Simulation summary

DFT-r2SCAN run on ScIrGa₅ [P4/mmm] finished: reflectance (450 nm) = 51 %, reflectance (550 nm) = 55 %, reflectance (633 nm) = 56 %, reflectance (650 nm) = 56 %
r2SCAN+rVV10 run on ordered TlTe₀.₅Se₁.₅ [C2/c] finished: formation energy = -0.24 eV/atom
DFT-r2SCAN run on La₈ZnGa₂ [C2/m] finished: field gradient Vzz (Zn) = -2.29 ×10²¹ V/m², field gradient's asymmetry (Zn) = 0.13, quadrupole coupling size (Zn) = 6.76 MHz, highest NQR line (Zn) = 2.02 MHz, field gradient Vzz (Ga) = -1.92 ×10²¹ V/m², field gradient's asymmetry (Ga) = 0.25
DFT-r2SCAN run on La2NiIr [Amm2] (remark: metallic, and in good metals electrons carry most of the heat) finished: bulk over shear modulus = 3.88, longitudinal sound speed = 3.28 km/s, transverse sound speed = 1.44 km/s, mean sound speed = 1.62 km/s, Debye temperature = 169 K, minimum lattice thermal conductivity = 0.42 W/(m K)
r2SCAN+rVV10 run on BaPb₂SnS₄ [Imma] finished: electrons per atom (filled shells, Ba 5p) = 6.0, band centre from the valence band top (filled shells, Ba 5p) = -12.77 eV, electrons per atom (filled shells, Pb 6s) = 2.0, band centre from the valence band top (filled shells, Pb 6s) = -7.52 eV, electrons per atom (filled shells, Pb 6p) = 1.5, electrons per atom (filled shells, Sn 5s) = 1.9
DFT-r2SCAN run on PrPdGa [Pnma] finished: elastic constant (C44) = 34.9 GPa, elastic constant (C55) = 15.4 GPa, elastic constant (C66) = 18.5 GPa
r2SCAN+U run on BaLaTi2O6 [P4/mmm] finished: states at the Fermi level = 0.19 per eV per atom
DFT-HSE06 run on CsSbSe2 [P21/c] finished: calculated least direct gap = 2.19 eV, calculated band gap with spin-orbit coupling = 1.89 eV, calculated least direct gap with spin-orbit coupling = 2.16 eV
DFT-r2SCAN run on Gd₃Au₄Al₂ [C2/m], Gd-155 Moessbauer spectrometry finished: mean isomer shift against a source in SmPd3 = 0.38 mm/s
r2SCAN+U shifted to the HSE06 gap run on Ca₂CrAsO₆ [P2₁/m] finished: onset of direct absorption at 1 per μm = 3.48 eV, calculated onset above band gap = 0.46 eV, onset of direct absorption at 10 per μm = 4.84 eV, direct absorption at 589 nm = 0.00 per μm, efficiency of an ideal solar cell 0.5 μm thick by direct absorption = 1.6 %
DFT-r2SCAN run on ordered Hf₀.₅Ti₂.₅Mn₂ [P4/mmm] finished: net magnetic moment = 0.30 μB/atom
DFT-r2SCAN run on Hg₂GeO₄ [Fddd] finished: elastic constant (C11) = 106 GPa, elastic constant (C12) = 36.8 GPa, elastic constant (C13) = 130 GPa, elastic constant (C22) = 43.9 GPa, elastic constant (C23) = 43.4 GPa, elastic constant (C33) = 282 GPa
r2SCAN+rVV10 run on ErAgUS₄ [Imma] finished: nearest neighbours (Ag–S) = 2.56 Å, nearest neighbours (U–S) = 2.69 Å, nearest neighbours (Er–S) = 2.70 Å
DFT-r2SCAN run on Mn3Al2Si3 [P-1] finished: largest spin moment within a sphere = 1.83 μB
r2SCAN+rVV10 run on C₇H₉LiO₉S [P1̄] finished: elastic constant (C24) = 3.2 GPa, elastic constant (C25) = -4.1 GPa, elastic constant (C26) = -11.1 GPa, elastic constant (C34) = 12.7 GPa, elastic constant (C35) = -15.9 GPa, elastic constant (C36) = -7.9 GPa
DFT-r2SCAN run on Y₄RuSe₃ [Cmmm] finished: mean interband ε2 from 800 to 2500 nm = 6.1